First-principles data

[r²SCAN shifted to the HSE06 gap] In2PbK2O6 (space group C2/m): n(589 nm, E ⊥ ab) = 1.86, na(589 nm) = 1.98, refractive index along the b axis at 589 nm = 1.99
[r2SCAN] Co4Ca2Ge3P (space group P4mm): elastic constant C11 = 216 GPa, elastic constant C12 = 47.8 GPa, elastic constant C13 = 63.9 GPa, elastic constant C33 = 143 GPa, elastic constant C44 = 75.8 GPa, elastic constant C66 = 76.8 GPa
[r2SCAN] Ga5PdMg (space group P4/mmm): Pd-4d N(EF) per eV per Pd atom = 0.19, Ga-4s N(EF) per eV per Ga atom = 0.12, Ga-4p N(EF) per eV per Ga atom = 0.24
[r2SCAN] Ni2YLaSi4 (space group Amm2): calculated band gap = 0.00 eV
[r2SCAN] Zn5Am (space group P6/mmm): ε′(633 nm) = -2.9, ε″(633 nm) = 23
[r²SCAN+U+rVV10] Mn2K3Br3Cl4 (space group Immm): VB1–VB2 splitting in the spin channel of the VBM = 0.00 eV
[r²SCAN+rVV10] C13H17FO2 (space group C2): C 2p orbital occupancy per atom = 2.9, mean energy of the filled carbon 2p states measured from the valence band edge = -4.35 eV, H 1s orbital occupancy per atom = 0.7, mean energy of the filled hydrogen 1s states measured from the valence band edge = -5.24 eV, O 2p orbital occupancy per atom = 4.6, mean energy of the filled oxygen 2p states measured from the valence band edge = -3.37 eV
[r2SCAN] Ag2MgLa8 (space group C2/m): unscreened plasma energy of the conduction electrons = 2.56 eV, minimum principal-axis bare plasma energy ħω_p,min = 2.30 eV, energy of the lowest-lying plasmon = 10.24 eV, Q_LSP (−ε′/ε″) at 633 nm = 0.67, solar absorptance of an opaque sample = 32 %, daylight transmittance of a 10 nm film = 24 %
[HSE06] Tl2F3 (space group C2/m): calculated band gap = 2.33 eV
[r2SCAN] In5Pd3Ca (space group Cmcm): cell volume per atom = 23.0 Å³ per atom
[r²SCAN+rVV10] C18H12CoN2S2 (space group P21/c): elastic constant C11 = 33.7 GPa, elastic constant C12 = 10.8 GPa, elastic constant C13 = 9.1 GPa, elastic constant C22 = 22.9 GPa, elastic constant C23 = 16.8 GPa, elastic constant C33 = 21.1 GPa
[r²SCAN+U] Sr2CoO3Cl (space group P21/m): bulk modulus = 70 GPa
[r²SCAN + SOC] Mg3Tl4Cl10 (space group I4/mmm): r2SCAN+SOC band gap = 4.23 eV
[r²SCAN+U] MnCO3 (space group Pnma): avg. Bader vol. (Mn) = 10.1 Å3, avg. Bader vol. (C) = 2.9 Å3, avg. Bader vol. (O) = 13.4 Å3
[r2SCAN] Co5Fe (space group Cmmm): CIE L* = 76, a* coordinate in CIELAB color space = -1, CIELAB b* = -3, C* (CIELAB color) = 3
[r2SCAN] GdAg2Zn3 (space group P6/mmm): mean Bader charge on gadolinium atoms = 1.55 e, mean Bader charge on silver atoms = -0.62 e, mean Bader charge on zinc atoms = -0.11 e